DFT results

Compound	Symmetry	Method	Remark	Intrinsic carrier concentration n_i at T = 300 K [cm⁻³]	Intrinsic carrier concentration n_i at T = 600 K [cm⁻³]	Intrinsic carrier concentration n_i at T = 900 K [cm⁻³]
AgCu2SbSe4	I-42m	r2SCAN + spin-orbit coupling	The undoped crystal's own electrons and holes change the coefficient by 10 μV/K or more up to 10²⁰ per cm³ at 300 K, up to 10²⁰ at 600 K and up to 10²¹ at 900 K, and the second set's often at heavier doping and lower temperature too. Those values, of which some even have their sign reversed, hang on the overlap, and on giving electrons and holes the same relaxation time. r2SCAN can close a real gap	3.4e+19	8.1e+19	1.7e+20